DFT results

Sr₂SnF₈ in C2/m by GGA-PBEsol => formation energy -3.31 eV/atom
WHfS2Se2 in R3m by rVV10 => shear modulus (Hill average) 24.65 GPa, Young's modulus (Hill average) 63.15 GPa, elastic constant C11 151.4 GPa, elastic constant C12 55.41 GPa, elastic constant C13 12.77 GPa, elastic constant C33 49.51 GPa
Co2FePd5 in I4/mmm by BEEF-vdW => volume 14.3 Å³/atom
CdZn₄Se₄Te in R3m, (11-20) in-plane biaxial strain of +0.8% by SevenNet-l3i5 (machine-learned potential) => volume 26.1 Å³/atom
TiCrSi₄C₆ in Pmm2 by HSE => volume 10.9 Å³/atom
Pd₂SiGe₂ in Cm by HSE => computed band gap 0.00 eV
In3AlP2As2 in P3m1 by GGA-PBEsol => computed band gap 0.36 eV
Fe₂Co₃Sn in P-3m1 by HSE => formation energy -0.30 eV/atom
Sn₂Pb₂S₂TeSe in Pm, uniaxially strained by -1.2% along [100] by GW (G0W0 from PBEsol) => computed band gap 0.99 eV
Lu2Te3 in P21/m by r²SCAN => computed band gap 1.12 eV
Cd₅SSeTe₃ in R3m by SCAN+rVV10 => mean electron effective mass 0.08 m_e
LuFCl₂ in C2/c by GGA-PBEsol => elastic Debye temperature 261.8 K
InGa₃Sb₂As₂ in R3m by HSEsol => volume 26.5 Å³/atom
SrAg2S2 in P-3m1 by LDA => formation energy -0.99 eV/atom
ScSbNi₂O₆ in R3, -1.5% biaxial strain in (11-20), no Poisson relaxation by HSE (remark: not the ground state) => computed band gap 4.33 eV
AgAlSnTe4 in I-4 by TASK => mean electron effective mass 0.45 m_e
Be₂SSe in P-4m2, at a pressure of 2 GPa by GGA-PBEsol => computed band gap 2.26 eV
In₂GaAlSb₄ in R3m by SevenNet-l3i5 (machine-learned potential) => volume 33.2 Å³/atom
BaYNi₂Si₂ in P4mm by HSE (remark: doubtful: it relaxed to a cell whose proportions differ from the given one's by over 8%) => elastic constant C33 15.41 GPa, elastic constant C44 23.60 GPa, Poisson's ratio (Hill average) 0.210, longitudinal speed of sound in a polycrystal 3.350 km/s, transverse speed of sound in a polycrystal 2.029 km/s, elastic Debye temperature 238.2 K
TaW2MoP4 in Amm2 by optB88-vdW => density of states within about 0.2 eV of the Fermi level 0.400 states/eV per atom
Ta2VFeCo2 in C2/m by GGA-PBEsol => density of states within about 0.2 eV of the Fermi level 1.131 states/eV per atom
MnNiAl in P4/nmm by r²SCAN (remark: without LO-TO splitting) => highest zone-center phonon frequency 361 cm-1
stannite-type Cu₂HgGeS₄ by optPBE-vdW => lowest optical phonon at the zone centre (negative if imaginary) 38.96 cm⁻¹
AgTlTe in Cmcm by HSE => computed band gap 0.82 eV